Computed values

| Compound | Space group | Case | Functional | Result |
|---|---|---|---|---|
| NH4Na2Tl3Be2InAlF14 | P1, No. 1 | - | r2SCAN | shear elastic modulus 15 GPa; Young's modulus E 40 GPa |
| cubic BAs | F-43m | carriers: electrons | PBEsol, with the gap widened to HSE06's | high-frequency dielectric constant with the band gap corrected to the HSE06 value 8.8; static dielectric constant with the band gap corrected to the HSE06 value 8.9 |
| (130)-oriented Bi3Rh2CoHf3 surface | Imm2, No. 44 | nonmagnetic calculation | r2SCAN | surface energy σ 1.56 J m⁻² |
| InS | P6_3/mmc, No. 194 | gap: HSE06, wavelength: 589, thickness: 500 | r2SCAN with spin-orbit coupling, by independent particles and with the shift to HSE06's gap, where absorption reaches 1 per μm | absorption onset (α = 1 μm⁻¹) with SOC 1.73 eV |
| Be3ZnSe4 | Pmm2, No. 25 | - | HSE06 | calculated band gap 3.36 eV |
| (11-21)-oriented IrB surface | P-6m2, No. 187 | - | r2SCAN | work function 5.00 eV |
| Na3In5F12 | Im-3 | - | r2SCAN+rVV10 | mass density 4.69 g/cm^3; ΔE vs. competing phases 224 meV atom⁻¹; cohesion energy 3.78 eV per atom; density of states at the Fermi energy 0.18 per eV per atom |
| SnTcPa | P-62m, No. 189 | - | r2SCAN | maximum atomic magnetic moment μ_max 0.57 μ_B; saturation magnetic polarisation Js 0.05 T; abs((N_↑ − N_↓)/(N_↑ + N_↓)) at EF 11 %; energy of the lowest non-ferromagnetic order relative to the ferromagnetic state 6.2 meV per magnetic atom |